{"formula": "tetragonal CrN2W2Zr", "sg": "P4mm", "xc": "MACE-MPA-0 (machine-learned potential)", "GH [GPa]": 103.0, "VRH Young's modulus [GPa]": 276.4, "elastic tensor component C11 [GPa]": 431.1, "elastic tensor component C12 [GPa]": 273.9, "elastic tensor component C13 [GPa]": 195.9, "elastic tensor component C33 [GPa]": 432.1}
{"formula": "trigonal Al5InPSb5", "sg": "P3m1", "case": "on the lattice of InGa5PSb5", "xc": "PET-OMat-S (machine-learned potential)", "GH [GPa]": 26.24, "VRH Young's modulus [GPa]": 66.76, "elastic tensor component C11 [GPa]": 86.27, "elastic tensor component C12 [GPa]": 30.85, "elastic tensor component C13 [GPa]": 26.47, "elastic tensor component C33 [GPa]": 99.85}
{"formula": "PbH2S2", "sg": "P-3m1", "xc": "vdW-DF", "GH [GPa]": 6.65, "VRH Young's modulus [GPa]": 17.66, "elastic tensor component C11 [GPa]": 33.29, "elastic tensor component C12 [GPa]": 22.02, "elastic tensor component C13 [GPa]": 10.58}
{"formula": "monoclinic AlBGaSb3", "sg": "Cm", "xc": "DFT-PBEsol", "GH [GPa]": 39.26, "VRH Young's modulus [GPa]": 97.92, "Poisson's ratio (Voigt–Reuss–Hill average)": 0.247, "Vickers hardness HV from an empirical formula [GPa]": 5.929, "aggregate compressional wave velocity VP [km/s]": 4.702, "polycrystalline transverse sound velocity [km/s]": 2.726}
{"formula": "cubic Bi2Cs", "sg": "Fd-3m", "case": "on the lattice of RbBi2", "xc": "MACE-MPA-0 (machine-learned potential)", "GH [GPa]": 12.71, "VRH Young's modulus [GPa]": 34.14, "elastic tensor component C11 [GPa]": 56.59, "elastic tensor component C12 [GPa]": 26.09, "elastic tensor component C44 [GPa]": 11.25, "Poisson's ratio (Voigt–Reuss–Hill average)": 0.343}
{"formula": "tetragonal CsO4Rb2Tc", "sg": "I-42m", "xc": "DFT-PBEsol", "GH [GPa]": 10.17, "VRH Young's modulus [GPa]": 27.39, "elastic tensor component C11 [GPa]": 69.49, "elastic tensor component C12 [GPa]": 24.64, "elastic tensor component C13 [GPa]": 21.65, "elastic tensor component C33 [GPa]": 27.01}
{"formula": "hexagonal BiRbSn", "sg": "P6_3mc", "xc": "N12", "GH [GPa]": 10.61, "VRH Young's modulus [GPa]": 26.64, "elastic tensor component C11 [GPa]": 35.32, "elastic tensor component C12 [GPa]": 13.84, "elastic tensor component C13 [GPa]": 10.48, "elastic tensor component C33 [GPa]": 26.01}
{"formula": "trigonal PtS6Sn2", "sg": "P-3m1", "xc": "PET-OMat-S+D3(BJ) (machine-learned potential)", "GH [GPa]": 26.53, "VRH Young's modulus [GPa]": 65.80, "elastic tensor component C11 [GPa]": 152.5, "elastic tensor component C12 [GPa]": 44.13, "elastic tensor component C13 [GPa]": 20.13, "elastic tensor component C33 [GPa]": 29.42}
{"formula": "monoclinic GeSSeSn", "sg": "P2/m", "xc": "MACE-MPA-0 (machine-learned potential)", "GH [GPa]": 25.06, "VRH Young's modulus [GPa]": 65.75, "Poisson's ratio (Voigt–Reuss–Hill average)": 0.312, "aggregate compressional wave velocity VP [km/s]": 4.173, "polycrystalline transverse sound velocity [km/s]": 2.183, "θD from elastic constants [K]": 252.5}
{"formula": "NbFeGa5", "sg": "P4/mmm", "xc": "PET-OMat-S (machine-learned potential)", "GH [GPa]": 55.27, "VRH Young's modulus [GPa]": 142.3, "elastic tensor component C11 [GPa]": 179.1, "elastic tensor component C12 [GPa]": 65.79, "elastic tensor component C13 [GPa]": 80.79, "elastic tensor component C33 [GPa]": 191.8}
{"formula": "LuMnOTe2", "sg": "C2/m", "xc": "PET-OMat-S (machine-learned potential)", "GH [GPa]": 18.40, "VRH Young's modulus [GPa]": 49.37, "Poisson's ratio (Voigt–Reuss–Hill average)": 0.341, "aggregate compressional wave velocity VP [km/s]": 3.163, "polycrystalline transverse sound velocity [km/s]": 1.553, "θD from elastic constants [K]": 185.8}
{"formula": "Rb2Sn2AsBi", "sg": "P3m1", "xc": "DFT-PBEsol", "GH [GPa]": 13.12, "VRH Young's modulus [GPa]": 33.21, "elastic tensor component C11 [GPa]": 42.57, "elastic tensor component C12 [GPa]": 17.68, "elastic tensor component C13 [GPa]": 14.60, "elastic tensor component C33 [GPa]": 35.15}